DFT results

a mean-field microkinetic model on RPBE//rev-vdW-DF2 (worse than guessing on published processes) predicts that thermal ALD of Ru on Ru(0001) from Ru(chd)(CO)3, then O2, then NH3 (doses: 10 Pa for 2 s then 100 Pa for 10 s then 100 Pa for 10 s, with 5 s purges, chd: 1,3-cyclohexadiene) (remark: this model missed its lab check; the model has no sink for the precursor's carbon, so any that stays limits growth; no growth of Ru, with solid RuO2 favoured; that may be false, as this functional puts deposition too far uphill) has a net Ru deposition per ALD cycle at 100 °C of 0.00 atoms/nm².